First-principles data

Formula & Symmetry & System & Theory & Remark & Result \\
\hline
Sr2IrIn2 & C2/m & - & HSE06 hybrid DFT & - & energy of formation -0.41 eV/atom \\
trigonal Sn$_2$RhLa$_6$ & P31m, No. 157 & neutral hydrogen interstitial (H$_{\mathrm{i}}$), 27-atom cell & HSE06 hybrid DFT & - & density of states within about 0.4 eV of the Fermi level 0.808 states/eV per atom \\
tetragonal UPS & P4/nmm, No. 129 & (1 0 0) surface plane, 3.7 Å film & PBEsol+SOC & - & surface energy 1.22 J/m2 \\
tetragonal AgLaO & P4/nmm, No. 129 & (1 0 0) surface plane, 10.0 Å film & DFT (PBEsol) & - & surface energy 0.75 J/m2 \\
ordered In0.5Ga0.25Al0.25P & I-42m & - & r2SCAN meta-GGA & - & lattice constant a 5.668 Å; lattice constant c 11.40 Å \\
Cu3Sn & P63/mmc & (10-10) surface, 14.3 Å film & HISS & doubtful: the k-mesh, or the interpolation on it, may be too coarse & work function 4.50 eV \\
1T-palladium diselenide & - & 2D form, 1 layer & r2SCAN+D3(BJ) & - & ionization energy 5.68 eV \\
Ti2Nb2CN3 & P4mm & neutral Nb vacancy (next to 4 C and 2 N), 32-atom cell, from the pure elements & SevenNet-l3i5 (machine-learned potential) & - & defect formation energy 3.51 eV \\
hexagonal Ru$_2$B$_3$ & P6$_3$/mmc, No. 194 & ruthenium-site zirconium (Zr$_{\mathrm{Ru}}$), 1 in 16 & MACE-MPA-0 (machine-learned potential) & - & substitution energy 0.38 eV \\
orthorhombic AgS$_2$TaO$_7$ & Cmcm, No. 63 & - & r2SCAN+D3(BJ) & - & volume 13.5 Å³/atom \\
orthorhombic AgInBaSSe$_2$ & Cmcm, No. 63 & - & optB88-vdW & - & calculated band gap 0.24 eV \\
LaTaGe & P4/nmm & Ga substituting for Ge, 1 in 8 & rev-vdW-DF2 & - & density of states within about 0.4 eV of the Fermi level 0.810 states/eV per atom \\